Computed values

Compound & System & Method & Remark & Segregation energy to the first (top) atomic layer from the 9th (negative = energetically favored) [eV] & ΔE(9→4) between dimer rows, negative when favorable [eV] & Energy change on moving the atom from the ninth to the fourth layer, beneath a dimer row [eV] \\
\hline
clean Si(001)-2×1, strained by +3.0% in its plane & neutral N atom on Si's site, 2.51 nm² cell & RPBE//r2SCAN+rVV10 & r2SCAN+rVV10 missed its lab check; a bare dimer is flat rather than buckled in some state; a structure isn't fully relaxed; includes a rearrangement of the surface; on this stretched face a flat dimer may be lower & -2.31 & -0.01 & -1.88 \\